Crystal, Space group, Case, Functional, Remark, Result
monoclinic Nb₄Ta₂As₃P₃, Cm, "O substitutional on P (next to 5 Nb and 1 Ta), sublattice concentration 1/9", r²SCAN, -, density of states within about 0.4 eV of the Fermi level 0.257 states/eV per atom
W₈Nb, -, "(100)-oriented film, t ≈ 10 Å, outermost W atoms replaced with Ta", vdW-DF-C09, doubtful, density of states within about 0.2 eV of the Fermi level 0.756 states/eV per atom
orthorhombic ZrGd₂O₅, Cmcm, "(001) surface, thickness t = 5.4 Å", r²SCAN, doubtful: it includes the strain energy of another functional's geometry, surface energy 1.38 J/m²
rhombohedral ZnSc₂O₄, R3m, "N substitutional on O (site 2 of 4), sublattice concentration 1/16", r2SCAN+rVV10, -, net spin moment of the cell 1 μB; largest spin moment on one atom 0.614 μB
orthorhombic Mg₃Sr₄, Cmmm, "Cd substitutional on Mg, sublattice concentration 1/12", vdW-DF-C09, -, density of states within about 0.4 eV of the Fermi level 1.004 states/eV per atom
Rb2ZnP2Se6, P-1, "neutral Zn vacancy, 44-atom cell", HSE, -, calculated widest gap near the Fermi level 2.309 eV; calculated gap between filled and empty levels 2.309 eV
Ag2CuSnS4, I-4, "As substituting for S, 25% As", SG4, -, density of states within about 0.4 eV of the Fermi level 0.519 states/eV per atom
HfCr3Zn2N2, Cm, -, r²SCAN, -, magnetic moment 0.83 μB per atom
tetragonal Ir₆TaZr, P4/mmm, "neutral Ir antisite on the Zr site, supercell of 32 atoms", r²SCAN, -, density of states within about 0.4 eV of the Fermi level 0.579 states/eV per atom
rhombohedral PdMnS₂, R-3m, "(11-20) surface, thickness t = 4.7 Å", r²SCAN, -, work function 4.97 eV
Pb5S2Se3, C2/m, "In substituting for Pb (next to 6 Se), 1 in 15", optB88-vdW, doubtful, net spin moment of the cell 0.001 μB; largest spin moment on one atom 0.000 μB
monoclinic TaNaBr₆, C2/m, "nanosheet, 2 ML", rVV10, -, electron affinity 5.13 eV